Simulation summary

Q: What does r2SCAN give for ScNb3Fe3CoAl16 (space group P4mm)?
A: The volume is 14.8 Å³ per atom.